rock salt TiN (Fm-3m) by isotropic Eliashberg theory in r2SCAN => T_c (iso. Eliashberg, r2SCAN) 11.6 K; vs experimental value: superconducting temperature 5.5 K (NaCl type, 4% vacancies)
rhombohedral ZrNbC2 (R-3m) by isotropic Eliashberg theory in r2SCAN => T_c (iso. Eliashberg, r2SCAN) 6.6 K
tetragonal Ta2Te (P4/nmm) by isotropic Eliashberg theory in r2SCAN => T_c (iso. Eliashberg, r2SCAN) 11.1 K
MAX-phase Ti2GeC by isotropic Eliashberg theory in r2SCAN => T_c (iso. Eliashberg, r2SCAN) 0.2 K; vs experimental value: superconducting temperature 9.8 K (electrical resistance)
rhombohedral ordered Zr0.25Ti0.75N (R-3m) by isotropic Eliashberg theory in r2SCAN => T_c (iso. Eliashberg, r2SCAN) 12.2 K
h-TiAl2 by isotropic Eliashberg theory in r2SCAN => T_c (iso. Eliashberg, r2SCAN) 0.0 K
monoclinic Ti6N5 (C2/m) by isotropic Eliashberg theory in r2SCAN => T_c (iso. Eliashberg, r2SCAN) 3.1 K
cubic VW3 (Fm-3m) by isotropic Eliashberg theory in r2SCAN => T_c (iso. Eliashberg, r2SCAN) 0.0 K
rhombohedral HfTaC2 (R-3m) by isotropic Eliashberg theory in r2SCAN => T_c (iso. Eliashberg, r2SCAN) 3.6 K
TaMoN (P4/nmm) by isotropic Eliashberg theory in r2SCAN => T_c (iso. Eliashberg, r2SCAN) 0.5 K
tetragonal ThTc2Si2 (I4/mmm) by isotropic Eliashberg theory in r2SCAN => T_c (iso. Eliashberg, r2SCAN) 4.7 K
rhombohedral ordered Hf0.5Ti0.5N (R-3m) by isotropic Eliashberg theory in r2SCAN => T_c (iso. Eliashberg, r2SCAN) 10.5 K